Computed values

AlO₃V [R-3, #148] by DFT (PBE) => magnetic moment 0.40 μB per atom
Cl₁₂Hf₂TiZr [P-31m, #162] by PBE+D3(BJ) (remark: doubtful: the k-mesh, or the interpolation on it, may be too coarse) => magnetic moment 0.04 μB per atom
naquite (iron monosilicide), (001) face, thickness t = 8.8 Å by DFT (PBEsol) => magnetic moment 0.25 μB per atom
CaCo₂P₂ [I4/mmm, #139], (100) face, thickness t = 7.7 Å by DFT (PBE) => magnetic moment 0.00 μB per atom